With r²SCAN+rVV10, we obtain for Mo1 S2 Te4 W2 (space group P3m1) an interband ε2 (3 eV) of 12 and an interband ε2 (5 eV) of 14. Calculations on B6 Dy2 Os1 (space group Pbam) with r2SCAN meta-GGA yield an interband ε2 (0.5 eV) of 15, an interband ε2 (0.75 eV) of 11, an interband ε2 (1 eV) of 10, an interband ε2 (1.25 eV) of 11, an interband ε2 (1.5 eV) of 13 and an interband ε2 (2 eV) of 14. Calculations on Hf3 In2 Zr3 (space group Pmmm) with r2SCAN meta-GGA yield an interband ε2 (3 eV) of 14 and an interband ε2 (5 eV) of 6.7. With r2SCAN meta-GGA, we obtain for Ga1 Mn1 (space group I4/mmm) an interband ε2 (3 eV) of 16 and an interband ε2 (5 eV) of 8.5.